Computed values

1. BeCl₂ in P-3m1, +0.8% uniaxial strain parallel to [1-100]: WC calculated band gap 5.70 eV
2. W₂Co₆P₃ in Pmmn: PBE lattice constant a 3.457 Å, lattice constant b 12.85 Å, lattice constant c 5.692 Å
3. PdAu in R-3m, +1.2% uniaxial strain parallel to [1-100]: PBE lattice constant a 2.903 Å, lattice constant c 13.93 Å, density 15.00 g/cm³, mean distance to the nearest neighbour 2.857 Å, shortest distance from Pd to its first shell of neighbours 2.857 Å, longest distance from Pd to its first shell of neighbours 2.903 Å
4. PbZnS₂ in P3m1: rev-vdW-DF2 (remark: doubtful) electron effective mass 0.41 m_e
5. W₃VGeSi₇ in Cm: PET-OMat-S (machine-learned potential) bulk modulus 196 GPa
6. Li₂Cr₆AgO₁₂ in P-3: r2SCAN magnetic moment 0.71 μB/atom
7. Co₂Ag₃Cu₁₁ in P3m1: PW91 density of states within about 0.4 eV of the Fermi level 0.471 states/eV per atom, spin polarisation near the Fermi level -34.79 %, largest spin moment on one atom 1.671 μB
8. ordered Ti₀.₅Hf₀.₅ in Pmm2, constrained to the TiNb lattice: PBEsol density of states within about 0.2 eV of the Fermi level 1.106 states/eV per atom